DFT results

* trigonal NaLi₂Br₃ (P-3m1): r²SCAN r2SCAN product of volumetric thermal expansion coefficient and isothermal bulk modulus at 300 K 3.84 MPa/K, adiabatic temperature change with pressure dT_ad/dP (300 K, r2SCAN) 25.4 K/GPa
* MoAsP (Cmc21): r²SCAN r2SCAN product of volumetric thermal expansion coefficient and isothermal bulk modulus at 300 K 3.17 MPa/K
* rhombohedral Rb₄BeP₂ (R-3m): r2SCAN+rVV10 r2SCAN product of volumetric thermal expansion coefficient and isothermal bulk modulus at 300 K 1.26 MPa/K, adiabatic temperature rise per unit pressure at 300 K from dispersion-corrected r2SCAN 20.2 K/GPa
* cubic TiVRe₂ (Fm-3m): r²SCAN r2SCAN product of volumetric thermal expansion coefficient and isothermal bulk modulus at 300 K 4.36 MPa/K, absolute value of the r²SCAN mean coefficient of linear thermal expansion (CLTE) at 300 K 5.4 10⁻⁶/K
* tetragonal K₂LaClF₄ (P4/mmm): r2SCAN+rVV10 r2SCAN product of volumetric thermal expansion coefficient and isothermal bulk modulus at 300 K 2.82 MPa/K
* L21 Ru₂TiSi: r²SCAN r2SCAN product of volumetric thermal expansion coefficient and isothermal bulk modulus at 300 K 5.11 MPa/K, absolute value of the r²SCAN mean coefficient of linear thermal expansion (CLTE) at 300 K 6.5 10⁻⁶/K
* cubic ThSe₂ (Fm-3m): r²SCAN r2SCAN product of volumetric thermal expansion coefficient and isothermal bulk modulus at 300 K 2.44 MPa/K
* cubic Ca₂Si: r²SCAN r2SCAN product of volumetric thermal expansion coefficient and isothermal bulk modulus at 300 K 1.55 MPa/K